Calculated properties

Q: What does r2SCAN+rVV10 give for orthorhombic Hg<sub>3</sub>(BH<sub>4</sub>)<sub>2</sub>Te<sub>2</sub> (I2<sub>1</sub>2<sub>1</sub>2<sub>1</sub>, orthorhombic) (no spin)?
A: The computed band gap is 2.6 eV.

Q: What does DFT (r2SCAN) give for trigonal NbWCo<sub>2</sub> (P-3, trigonal)?
A: The density is 11.60 g/cm³, the energy above competing phases is 73 meV/atom and the cohesive energy is 5.96 eV/atom.

Task: estimate the r2SCAN+rVV10 result for triclinic In<sub>2</sub>Ge<sub>2</sub>Te<sub>5</sub> (P1, triclinic).
Answer: density 5.59 g/cm³, energy above competing phases 67 meV/atom and cohesive energy 3.09 eV/atom

Q: What does DFT (r2SCAN) give for Cu2AuGe (Cmmm)?
A: The density is 10.49 g/cm³, the energy above competing phases is 39 meV/atom, the cohesive energy is 3.77 eV/atom and the states at Fermi level is 0.22 per eV per atom.

Task: estimate the DFT (r2SCAN) result for monoclinic Hf<sub>3</sub>O<sub>4</sub> (P2/m, monoclinic) (remark: the magnetic order is undecided).
Answer: magnetic moment 0.0 μB/atom

Q: What does DFT (r2SCAN) give for hexagonal CsLi<sub>4</sub>MgH<sub>7</sub> (P6<sub>3</sub>mc, hexagonal)?
A: The formation energy is -0.4 eV/atom.

Q: What does PBEsol+DMFT at 600 K with a fixed double counting give for orthorhombic Nb<sub>2</sub>Fe (Cmcm, orthorhombic) (double counting: fixed, bands: pbesol, kelvin: 600)?
A: The magnetic ions' share of the states at the poorer edge of the gap by DMFT, taken as 0 if there is no gap or a wide band sets it is 0.00 %.

Task: estimate the DFT (r2SCAN) result for cubic Ti<sub>5</sub>Ni<sub>8</sub>Al<sub>3</sub> (Pm-3m, cubic).
Answer: bulk modulus 176 GPa

Experimentally, Ga2O3 (R-3c) has a band gap of 5.1 eV (α, corundum).
Q: What does r2SCANh give for alpha-Ga<sub>2</sub>O<sub>3</sub>?
A: The computed band gap is 4.6 eV.

Task: estimate the DFT (r2SCAN) result for monoclinic TaN<sub>2</sub> (C2/m, monoclinic).
Answer: formation energy -1.1 eV/atom

Task: estimate the DFT (r2SCAN) result for the (001) surface of PdBi2 (I4/mmm).
Answer: work function 3.8 eV

Q: What does DFT (r2SCAN) give for triclinic La<sub>5</sub>Al<sub>5</sub>ThZr<sub>4</sub>O<sub>25</sub> (P-1, triclinic) (no spin)?
A: The computed band gap is 2.7 eV.